gaseous RhF, name: rhodium monofluoride by binary-encounter-Bethe (BEB) theory on Hartree-Fock orbitals with an ωB97M-V threshold (remark: not checked against measurements; Hartree-Fock's electronic state may differ from DFT's) => total electron-impact ionization cross section at 70 eV 6.57 Å², total electron-impact ionization cross section at 100 eV 6.70 Å², total electron-impact ionization cross section at 200 eV 5.81 Å², total electron-impact ionization cross section at 500 eV 3.70 Å², total electron-impact ionization cross section at 1000 eV 2.32 Å²
aqueous conversion of [Sn(C2H6O7P2)(H2O)3] (roughly square pyramidal, singlet, ligand bound by 2 phosphoryl O, protonated at alcohol O and phosphoryl O ×2) to [Sn(C2H6O7P2)(H2O)] (seesaw, singlet, ligand bound by 1 alcohol OH and 2 phosphoryl O, protonated at coordinated alcohol O and phosphoryl O ×2), balanced by liquid water; ligand, in any protonation state: 1-hydroxyethane-1,1-diphosphonate by PBE0-D3(BJ)/SMD//B3LYP-D4 with no outer waters (remark: not checked against measurements) => standard Gibbs energy change at 25 °C -9.8 kJ/mol
gas-phase reaction BMe2(vinyl) → BMe2 + vinyl by a collision-limit estimate on ωB97M-V//PBE0-D3(BJ) (remark: not checked against measurements) => log10 of an upper bound on the high-pressure rate constant in s⁻¹ (200 °C) -33.5, log10 of an upper bound on the high-pressure rate constant in s⁻¹ (300 °C) -24.2, log10 of an upper bound on the high-pressure rate constant in s⁻¹ (400 °C) -17.7
InGaZnO₄ in a low-density amorphous state at 5.24 g/cm³, Ga atom (bonded to 4 O; 3.42 Å from the defect) at interstitial H (charge -1; as a hydroxyl; nearest metals Ga at 2.5 Å, Ga at 2.7 Å, In at 2.7 Å, Ga at 3.3 Å and Zn at 3.3 Å) by r2SCAN (remark: such values missed their lab check; a learned potential made the glass; metals trap two of the electrons, and in HSE06 such forms are almost never as stable as charge +1; includes a lasting rearrangement of the glass) => quadrupole coupling C_Q of ⁷¹Ga 14.9 MHz, field-gradient asymmetry η 0.37